DFT results

polar orthorhombic (Pca21) ZrO$_2$ with Mg on 3.12% of the cation sites and compensating vacancies on 1.56% of the O sites, (111) thin film under +2% biaxial strain, one quasirandom Zr$_{31}$MgO$_{63}$ supercell by r2SCAN+rVV10 -> average AIM (Bader) charge of Mg 1.77 e, average AIM (Bader) charge of Zr 2.69 e, average AIM (Bader) charge of O -1.35 e
polar orthorhombic (Pca21) Hf$_{0.5}$Zr$_{0.5}$O$_2$ with Mg on 3.12% of the cation sites and compensating vacancies on 1.56% of the O sites, (001) thin film under -1% biaxial strain, one quasirandom Zr$_{16}$Hf$_{15}$MgO$_{63}$ supercell by r2SCAN+rVV10 -> average AIM (Bader) charge of Mg 1.77 e, average AIM (Bader) charge of Hf 2.73 e, average AIM (Bader) charge of Zr 2.69 e, average AIM (Bader) charge of O -1.36 e
h-BN-like ZnO with 66.7% Mg substitution on the cation sublattice, layers constrained to be planar, on a wurtzite-phase (0001) template at +2% epitaxial strain, single quasirandom Mg$_{32}$Zn$_{16}$O$_{48}$ supercell by r2SCAN+rVV10 -> average AIM (Bader) charge of Mg 1.74 e, average AIM (Bader) charge of Zn 1.29 e, average AIM (Bader) charge of O -1.59 e
polar orthorhombic (Pca21) Hf0.5Zr0.5O2 with Mg on 3.12% of the cation sites and W on 3.12% of the cation sites, stress-free, one quasi-random Hf15Zr15MgWO64 cell by r2SCAN+rVV10 -> average AIM (Bader) charge of Mg 1.78 e, average AIM (Bader) charge of Hf 2.73 e, average AIM (Bader) charge of Zr 2.69 e, average AIM (Bader) charge of W 3.14 e, average AIM (Bader) charge of O -1.35 e
HfO$_2$ with the monoclinic P21/c structure, Mg acceptors on 3.12% of the cation sublattice, O-site vacancies (1.56%) providing charge compensation, +2% biaxial strain relative to the polar phase's (111) plane, lowest-energy orientation for this phase, one Hf$_{31}$MgO$_{63}$ SQS cell by r2SCAN+rVV10 -> average AIM (Bader) charge of Mg 1.76 e, average AIM (Bader) charge of Hf 2.72 e, average AIM (Bader) charge of O -1.36 e
polar orthorhombic (Pca21) ZrO2 with Mg on 6.25% of the cation sites and compensating vacancies on 3.12% of the O sites, (001) film at +2% biaxial strain, one quasi-random Zr30Mg2O62 cell by r2SCAN+rVV10 -> average AIM (Bader) charge of Mg 1.77 e, average AIM (Bader) charge of Zr 2.68 e, average AIM (Bader) charge of O -1.36 e
polar orthorhombic (Pca21) Hf$_{0.5}$Zr$_{0.5}$O$_2$ with Mg on 9.38% of the cation sites and compensating vacancies on 4.69% of the O sites, zero stress, one Zr$_{15}$Hf$_{14}$Mg$_3$O$_{61}$ special quasirandom structure (SQS) by r2SCAN+rVV10 -> average AIM (Bader) charge of Mg 1.77 e, average AIM (Bader) charge of Hf 2.71 e, average AIM (Bader) charge of Zr 2.69 e, average AIM (Bader) charge of O -1.37 e
AlN in the wurtzite structure with 25% Mg and 25% Zr cation substitution and sequential dopant filling of adjacent basal planes, Al$_{24}$Mg$_{12}$Zr$_{12}$N$_{48}$ supercell, cell shape and volume relaxed to zero stress by r2SCAN+rVV10 -> average AIM (Bader) charge of Mg 1.69 e, average AIM (Bader) charge of Zr 2.23 e, average AIM (Bader) charge of Al 2.49 e, average AIM (Bader) charge of N -2.22 e